Bi2SnF8 (C2/m, monoclinic) was studied in r²SCAN shifted to the HSE06 gap, where its principal index of refraction at λ = 589 nm with vibration direction 25° from c equals 1.88, its n (E ∥ b, λ = 589 nm) equals 1.90 and its n (λ = 589 nm, E at 12° to a) equals 1.90. Within r²SCAN shifted to the HSE06 gap + spin-orbit coupling, BaPbOsO6 (P312, trigonal) is found to have a no(589 nm) of 1.15 and a refractive index along the c axis at 589 nm of 2.60. Fr3Cu3As2 (R-3m, rhombohedral) was studied in r²SCAN+rVV10 shifted to the HSE06 gap, where its no(589 nm) equals 3.15 and its refractive index along the c axis at 589 nm equals 2.94. Within r²SCAN shifted to the HSE06 gap, Zn2Ti3O8 (P63mc) is found to have a no(589 nm) of 2.34 and a refractive index along the c axis at 589 nm of 2.12. silver indium tungsten oxide (C2/c, monoclinic) was studied in r²SCAN shifted to the HSE06 gap, where its n (E ∥ b, λ = 589 nm) equals 2.23, its principal index of refraction at λ = 589 nm with vibration direction 5° from c equals 2.31 and its refractive index (589 nm, nearly ⊥ bc plane) equals 2.41. TlSnPS4 (Pna21, orthorhombic) was studied in r²SCAN+rVV10 shifted to the HSE06 gap, where its refractive index na at 589 nm equals 2.97, its n (E ∥ b, λ = 589 nm) equals 3.02 and its refractive index along the c axis at 589 nm equals 2.96. Within r²SCAN+rVV10 shifted to the HSE06 gap, Cs2GdYS4 (P-3m1, trigonal) is found to have a no(589 nm) of 2.31 and a refractive index along the c axis at 589 nm of 2.24. Na3Cu3P2 (R-3m, rhombohedral) was studied in r²SCAN shifted to the HSE06 gap, where its no(589 nm) equals 5.06 and its refractive index along the c axis at 589 nm equals 3.14.